Q: What does transition-state theory on r2SCAN+rVV10 (no better than guessing on published processes) give for the initial uptake of Si2H6 with no inhibitor on Si(110), with one H on each top Si atom versus amorphous SiO2 with 4.1 OH per nm² (precursor partial pressure 10 Pa) (remark: this method missed its lab check on sticking probabilities; first steps on ideal surfaces, not a film's selectivity; one patch of a glass that a learned potential made; the slab has a lower form; this approach missed its lab check on selectivity)?
A: The log10 of the uptake rate on H-terminated Si(110) over that on SiO2 (400 °C) is -7.6, the log10 of the uptake rate on H-terminated Si(110) over that on SiO2 (500 °C) is -6.5 and the log10 of the uptake rate on H-terminated Si(110) over that on SiO2 (600 °C) is -5.6.